Computed values

Calculations on FePdS2 [P-6m2] (uniaxial strain ε = -1% along [0001]) with LDA (remark: doubtful) yield an E_strained − E_unstrained of 1.933 meV atom⁻¹ and an axial stress under uniaxial loading (tensile positive) of -4.574 GPa. Calculations on arsenic monoselenide [P2_1/c] with r²SCAN+D3(BJ) yield a directionally averaged hole effective mass (harmonic mean) of 0.808 m0. Calculations on Mo2CAs [Pmm2] with PBEsol+DMFT yield a maximum dynamically screened moment of a d shell in the paramagnetic state of 0.174 Bohr magnetons, a highest instantaneous on-site magnetic moment of the d electrons of 1.761 Bohr magnetons and a mass enhancement m*/m of 1.133. Calculations on MnGa2Al6 [P-62m] (-1% uniaxial strain along [0001]) with MACE-MPA-0 (machine-learned potential) yield an E_strained − E_unstrained of 0.223 meV atom⁻¹ and an axial stress under uniaxial loading (tensile positive) of -0.472 GPa.